Relaxed structures from a DFT study of Si on Hf's site near the interface of orthorhombic Hf0.5Zr0.5O2(100) on amorphous SiO2

They can include metastable forms and reference structures, such as a clean host or a free molecule. Learned potentials proposed many of the starting structures, and made any amorphous part.

A periodic cell (Hf49O348Si75Zr50, charge -1, net moment 1 μB), relaxed in HSE06:
522
Lattice="11.3553 11.343 0 -11.2586 11.343 0 0 0 25.8547" pbc="T T T"
O -1.608 7.974 0.033
O -1.564 19.321 0.017
O 2.89 6.002 0.14
O -0.081 10.236 0.053
O -0.055 21.591 0.059
O -6.346 7.641 0.242
O 4.957 7.655 0.242
O -4.496 12.394 0.154
O 6.797 12.404 0.209
O 2.932 17.341 0.158
O 0.365 6.78 0.32
O -4.032 8.835 0.257
O 7.276 8.852 0.264
O -1.926 13.22 0.286
O 9.365 13.235 0.302
O 0.404 18.126 0.31
O -8.856 10.922 0.381
O 2.47 10.928 0.389
O -6.339 15.486 0.386
O 4.941 15.465 0.424
Zr -2.129 15.458 0.949
Zr -2.18 4.122 0.972
Hf 1.11 4.981 0.992
Zr -8.85 13.164 0.98
Zr 2.469 13.171 0.964
Hf 1.149 16.323 0.973
Hf -7.741 9.303 1.082
Hf 3.564 9.301 1.093
Zr -0.004 8.582 1.216
Zr 0.041 19.928 1.21
Zr 4.647 5.838 1.297
Zr -4.461 10.685 1.282
Zr 6.841 10.682 1.311
Hf -5.342 14.123 1.342
Zr 4.699 17.18 1.304
Hf -3.077 7.387 1.412
Hf -0.782 11.929 1.437
Hf 5.96 14.121 1.39
Hf -3.028 18.731 1.399
Hf 10.51 11.94 1.452
O -2.504 10.734 1.745
O 8.796 10.748 1.762
O 4.293 12.945 1.798
O -7.01 12.961 1.787
O -0.333 15.046 1.841
O -0.386 3.708 1.86
O -4.711 6.188 1.874
O 1.865 8.451 1.903
O -4.665 17.543 1.857
O 1.913 19.801 1.891
O -5.976 10.084 2.413
O 5.322 10.074 2.427
O -3.57 14.66 2.402
O 7.743 14.659 2.449
O 0.93 1.077 2.466
O 2.014 3.384 2.466
O 0.994 12.417 2.458
O 2.076 14.735 2.452
O -2.415 5.604 2.595
O 3.176 5.567 2.631
O -1.397 7.92 2.572
O -2.363 16.942 2.57
O -1.351 19.263 2.559
O -7.15 7.913 2.664
O 4.158 7.896 2.667
O -0.27 10.219 2.698
O -4.773 12.355 2.718
O 3.254 16.92 2.654
O -0.231 21.564 2.699
O 6.521 12.354 2.773
O 0.703 6.148 2.937
O 7.491 8.694 2.948
O 0.762 17.491 2.917
O -3.814 8.681 2.962
O -8.283 10.742 3.024
O 3.024 10.723 3.032
O -5.973 15.392 2.978
O 5.348 15.38 3.014
O -1.511 1.625 3.113
O -1.452 12.965 3.086
Zr 0.252 2.835 3.64
Zr 2.43 7.315 3.628
Zr 4.646 11.833 3.636
Zr -6.646 11.852 3.619
Zr 0.321 14.175 3.617
Zr -4.194 16.449 3.636
Zr 2.476 18.669 3.626
Zr -4.241 5.105 3.665
Zr -2.03 9.679 3.735
Zr 9.27 9.683 3.734
Hf 3.427 4.066 4.014
Hf -1.001 6.292 4.032
Hf -5.652 8.586 3.973
Hf 5.658 8.579 3.973
Hf -10.044 10.868 3.988
Hf 1.267 10.868 3.994
Hf -3.297 13.144 3.993
Hf 8.003 13.146 4.044
Hf 3.487 15.412 4.021
Hf -0.943 17.633 4.011
O -0.954 4.24 4.531
O -5.469 6.527 4.469
O 5.839 6.525 4.453
O 1.278 8.786 4.514
O -3.197 11.094 4.519
O 8.123 11.096 4.547
O -7.739 13.327 4.467
O 3.583 13.322 4.476
O -0.886 15.579 4.5
O 1.311 20.135 4.503
O 0.516 1.267 5.032
O -6.235 10.339 5.037
O 5.077 10.333 5.048
O 0.583 12.611 5.025
O -3.948 14.88 5.001
O -1.672 19.421 5.045
O 2.766 5.805 5.112
O -1.721 8.085 5.061
O 7.351 14.893 5.067
O 2.819 17.149 5.107
O 1.691 3.539 5.244
O -2.825 5.814 5.222
O 1.752 14.877 5.224
O -2.769 17.142 5.184
O -7.352 8.073 5.261
O 3.966 8.069 5.272
O -0.568 10.361 5.272
O -5.078 12.625 5.284
O -0.538 21.708 5.284
O 6.267 12.618 5.371
O 6.994 8.816 5.634
O 0.21 6.534 5.712
O -4.328 8.818 5.659
O -8.82 11.088 5.703
O 2.501 11.075 5.721
O -2.059 13.348 5.709
O -6.567 15.6 5.699
O 4.744 15.59 5.718
O 0.257 17.87 5.694
O 9.235 13.361 5.755
Zr -2.202 4.068 6.312
Zr 4.589 6.331 6.279
Zr 0.113 8.621 6.283
Zr -4.44 10.893 6.278
Zr 6.862 10.863 6.303
Zr -8.952 13.122 6.289
Zr 2.392 13.13 6.296
Zr -2.133 15.399 6.269
Zr 4.632 17.678 6.279
Zr 0.121 19.972 6.288
Hf -3.174 7.427 6.593
Hf -7.656 9.685 6.623
Hf 3.667 9.667 6.642
Hf 10.401 11.95 6.641
Hf -0.872 11.971 6.605
Hf -5.408 14.194 6.624
Hf 1.428 16.467 6.637
Hf -3.123 18.746 6.565
Hf 1.368 5.138 6.665
Hf 5.899 14.201 6.689
O -4.872 6.244 7.103
O -0.29 15.321 7.142
O -4.817 17.547 7.055
O 1.975 19.918 7.128
O -0.367 4.017 7.172
O 1.951 8.556 7.159
O -2.608 10.832 7.165
O 8.661 10.831 7.22
O -7.136 13.095 7.204
O 4.198 13.066 7.219
O 0.819 1.131 7.597
O -1.384 7.945 7.631
O 0.908 12.462 7.587
O -3.648 14.755 7.598
O -1.36 19.283 7.62
O 3.165 5.644 7.697
O -5.885 10.229 7.672
O 5.435 10.21 7.688
O 7.669 14.781 7.725
O 3.206 17 7.673
O -2.528 5.692 7.837
O -7.03 7.975 7.842
O -0.241 10.211 7.825
O -2.444 17 7.797
O 1.947 3.41 7.947
O 4.304 7.953 7.87
O -4.721 12.48 7.868
O 2.053 14.732 7.919
O -0.249 21.557 7.85
O 6.569 12.499 8.032
O 7.513 8.51 8.239
O 0.786 6.276 8.348
O -3.765 8.572 8.298
O 0.835 17.632 8.301
O -1.548 1.814 8.392
O -8.248 10.823 8.352
O 3.113 10.793 8.398
O -1.463 13.124 8.355
O -6.004 15.271 8.445
O 5.303 15.319 8.417
Zr -4.353 5.219 8.899
Zr 2.554 7.415 8.94
Zr -2.038 9.725 8.866
Zr 0.251 14.204 8.921
Zr -4.277 16.518 8.855
Zr 2.56 18.775 8.867
Zr 0.126 2.889 8.955
Zr 9.118 9.715 8.959
Zr 4.838 11.934 9.047
Zr -6.473 11.972 8.984
Hf -10.098 10.832 9.142
Hf -1.006 17.767 9.128
Hf -1.069 6.417 9.168
Hf 1.258 10.806 9.167
Hf 3.409 4.009 9.281
Hf -5.609 8.693 9.252
Hf 5.711 8.656 9.303
Hf -3.334 13.24 9.288
Hf 3.486 15.364 9.342
Hf 7.963 13.285 9.404
O -5.586 6.615 9.664
O 5.792 6.568 9.682
O 1.261 8.759 9.679
O 1.306 20.131 9.661
O -0.981 4.386 9.822
O -0.858 15.74 9.788
O -2.84 11.27 9.975
O 8.444 11.37 10.006
O 3.611 13.311 9.975
O -7.688 13.359 9.973
O 0.593 1.23 10.107
O 0.68 12.548 10.085
O -1.684 8.157 10.218
O -3.753 15.031 10.167
O 2.791 17.158 10.234
O -1.56 19.471 10.2
O 2.72 5.775 10.305
O -6.259 10.375 10.288
O 5.25 10.401 10.317
O -2.809 17.351 10.348
O -2.889 5.991 10.385
O -0.525 10.354 10.374
O -4.992 12.557 10.402
O 7.34 15.071 10.43
O -0.51 21.697 10.384
O 3.944 8.129 10.546
O -7.421 8.16 10.497
O 1.673 14.877 10.601
O 1.641 3.542 10.715
O 7.366 9.091 10.656
O 6.262 12.773 10.696
O -4.224 9.016 10.854
O 0.011 6.564 11.004
O 4.709 15.661 11.048
O 0.121 17.919 10.982
O -2.087 2.294 11.115
O -8.972 10.935 11.099
O 2.347 10.891 11.11
O -2.009 13.586 11.076
Zr -2.175 15.603 11.346
Zr 4.563 6.113 11.391
Zr 4.516 17.753 11.416
Zr 0.214 20.014 11.444
Zr -2.271 4.323 11.496
Zr 0.125 8.663 11.457
Zr 2.232 12.905 11.496
Zr -9.073 12.952 11.494
Zr -4.524 10.96 11.562
Hf -1.273 11.779 11.628
Hf 10.068 11.811 11.618
Hf -2.973 18.937 11.722
Hf -3.051 7.593 11.793
Hf 1.313 16.617 11.83
Hf 1.249 5.319 11.902
Zr 6.799 10.83 11.862
O -5.972 15.607 11.944
O -4.916 6.474 12.128
O 6.384 6.837 12.132
Hf 5.948 14.398 12.138
Hf -7.86 9.58 12.237
O 1.794 8.255 12.311
Hf 3.375 9.441 12.334
O 1.929 19.714 12.267
O -0.467 4.059 12.534
O -0.394 15.393 12.479
O 0.285 1.541 12.612
O -2.911 11.326 12.591
O 8.479 11.36 12.633
O 0.339 12.878 12.586
O 3.073 17.254 12.814
O 3.032 5.865 12.941
O -1.437 8.239 12.881
O -0.409 10.396 12.947
O -2.681 17.024 12.918
O -1.394 19.486 12.911
O -0.365 21.677 12.919
O -2.535 5.884 12.983
O -6.086 10.796 13.025
O 3.521 12.585 12.983
O -6.655 7.908 13.106
O 5.06 10.566 13.082
O -7.901 12.614 13.059
O -3.871 3.904 13.22
O 7.178 8.931 13.151
O -5.37 13.24 13.249
O 6.145 12.709 13.253
O 1.926 14.747 13.255
Si -5.635 14.852 13.306
Si 0.19 2.909 13.442
O 4.563 8.046 13.358
O -4.018 8.43 13.437
Si 0.331 14.274 13.373
O 1.758 3.414 13.515
Si -5.186 7.373 13.516
Si 6.114 7.763 13.48
O 4.595 14.906 13.609
O 0.736 6.063 13.719
O 0.852 17.317 13.716
Si 4.792 12.003 13.806
Si -6.522 12.187 13.773
Si -1.031 9.351 14.021
Si -0.935 20.624 14.014
Si -3.521 5.252 14.125
O -8.53 9.969 14.101
O 2.6 10.015 14.126
O -4.347 15.464 14.076
O -6.941 15.003 14.227
Si 2.188 6.292 14.346
Si -3.527 16.84 14.306
Si 2.32 17.575 14.288
Si 3.199 14.961 14.371
O -4.817 6.175 14.583
O 6.731 6.762 14.631
O -0.497 2.678 14.843
Si 2.83 3.673 14.766
O -0.228 14.105 14.83
O 0.393 20.149 14.78
O 0.241 8.838 14.852
O -2.182 9.654 15.122
O 2.617 18.899 15.136
Si 1.971 20.391 15.098
O 2.486 7.616 15.191
Si 1.817 9.091 15.168
O 9.203 9.551 15.155
O 2.909 16.341 15.157
O 2.507 5.093 15.412
O 4.716 12.101 15.439
O -6.576 12.233 15.416
O -2.668 5.063 15.48
O 2.852 13.813 15.468
O -2.557 16.661 15.574
O -8.579 13.824 15.833
O 0.331 0.393 15.975
O 0.321 11.709 15.969
Si -0.385 1.81 16.198
Si -0.228 13.204 16.161
Si 4.061 13.265 16.381
O -1.857 7.425 16.457
Si -7.205 13.28 16.502
Si -2.164 9.012 16.623
O -9.468 9.678 16.612
O -1.785 13.073 16.557
O 5.019 14.578 16.564
Si -1.971 5.843 16.726
O 1.729 9.688 16.699
O 9.449 12.897 16.669
O -6.261 14.592 16.743
O -1.578 18.817 16.699
Si -1.979 20.379 16.704
Si -1.792 17.239 16.868
O -0.579 5.096 17.079
Si 0.461 10.584 17.148
O -0.431 16.407 17.116
Si 0.666 21.944 17.124
O 0.396 2.7 17.291
O 0.592 14.03 17.282
O 7.457 14.46 17.334
O -3.585 9.2 17.438
O -0.933 9.755 17.387
O -3.772 14.462 17.435
O -0.752 21.18 17.398
O 7.848 9.226 17.491
Si 6.005 14.981 17.772
O 3.624 12.823 17.885
Si -2.534 13.562 17.89
Si 8.648 13.558 17.901
Si -5.214 14.974 17.903
O -7.513 12.723 17.997
Si -0.325 3.877 18.126
O -2.767 5.63 18.095
Si -0.144 15.181 18.144
O 6.062 16.553 18.183
O -2.581 16.951 18.233
O -5.132 16.552 18.283
O -10.316 11.371 18.502
O 0.703 11.43 18.514
O -1.675 3.172 18.713
O -3.044 12.263 18.683
O -1.482 14.461 18.743
O 8.024 12.37 18.783
Si -4.284 8.958 18.91
Si -4.04 5.859 19.019
Si 7.135 8.965 18.952
O 5.531 14.137 19.061
Si -3.88 17.203 19.12
O -5.896 9.084 19.215
O 5.517 9.09 19.212
O -5.644 14.112 19.199
O 0.591 4.347 19.344
O -4.04 7.428 19.319
Si 4.226 13.235 19.35
O 7.381 7.438 19.373
O 0.766 15.671 19.357
Si -6.945 13.189 19.453
O 1.297 6.887 19.686
O 1.301 18.262 19.696
O -3.578 10 19.921
Si 0.406 22.339 19.943
O 0.653 9.386 19.97
O 7.847 10.005 19.965
Si 0.296 10.943 20
Si -2.803 11.407 20.022
O 10.117 11.355 19.957
Si 8.534 11.461 20.012
O 4.685 11.902 20.115
O 0.586 20.753 20.054
O -6.483 11.875 20.233
O -1.26 11.125 20.278
O -3.883 5.093 20.424
Si 1.131 5.433 20.377
O -8.256 8.726 20.446
O 3.127 8.677 20.426
O 3.291 14.035 20.42
Si 1.233 16.797 20.383
Si 1.576 8.229 20.548
O -7.922 13.989 20.481
O -3.773 16.449 20.537
Si -6.652 8.788 20.641
Si 4.726 8.804 20.622
Si 1.555 19.602 20.575
O 2.584 5.056 20.932
O 2.713 16.493 20.925
O 1.063 11.749 21.153
O -10.265 11.783 21.16
O -3.316 12.295 21.244
O 5.127 15.661 21.281
O -6.207 15.79 21.275
O -6.132 7.434 21.366
O 5.261 7.475 21.377
O 8.166 12.221 21.362
Si 3.559 3.923 21.486
Si 3.595 15.268 21.46
O 0.16 5.557 21.669
O 5.062 9.973 21.693
Si 4.73 11.54 21.695
Si 6.635 15.961 21.716
O 0.256 16.864 21.676
O -6.281 9.903 21.759
Si -6.56 11.479 21.801
Si -4.698 15.986 21.776
O 1.025 7.982 22.058
O 1.046 19.316 22.087
O -4.118 14.596 22.329
O 7.326 14.614 22.254
O -7.997 11.763 22.413
O 3.328 11.803 22.396
Si 7.327 13.021 22.445
O 5.826 12.432 22.474
Si -4.03 13.002 22.47
Si -9.57 11.997 22.588
Si 1.748 11.985 22.581
O -5.486 12.329 22.654
O -4.796 5.776 22.846
Si 0.443 6.664 22.826
Si 0.494 17.979 22.836
Si -5.836 7.02 22.908
Si 5.484 7.054 22.927
O -4.756 17.134 22.917
O 3.349 15.035 23.046
O 3.354 3.691 23.079
O 1.393 2.132 23.177
O 1.415 13.453 23.175
O 4.092 6.729 23.653
O -0.902 6.782 23.704
O -10.089 10.92 23.691
O 1.261 10.898 23.689
O 4.154 18.015 23.675
O -0.864 18.098 23.691
O 1.626 6.274 23.833
O -5.129 8.217 23.761
O 6.181 8.259 23.771
O -3.122 12.744 23.787
O 8.113 12.753 23.831
O 1.676 17.603 23.848
Si 2.496 2.848 24.171
Si 2.52 14.187 24.152
Si 2.833 6.97 24.673
Si 2.89 18.295 24.68
O -7.959 13.075 24.993
O 3.344 13.083 24.973
O 2.674 8.489 25.191
O 2.74 19.821 25.178
Si -1.099 6.438 25.293
Si -5.417 8.669 25.268
Si 5.888 8.692 25.281
Si -10.168 11.091 25.28
Si 1.165 11.078 25.277
Si -3.3 13.236 25.291
Si 7.976 13.252 25.33
Si -1.058 17.781 25.284
O 1.866 3.571 25.532
O 1.9 14.913 25.513
O -0.562 16.143 25.541
O -0.608 4.801 25.557
O -3.794 14.736 25.637
O -6.083 10.094 25.653
O 5.221 10.112 25.675
O 7.489 14.751 25.683
O 0.587 1.211 25.801
O -2.649 5.889 25.836
O 0.65 12.541 25.79
O -2.605 17.232 25.824
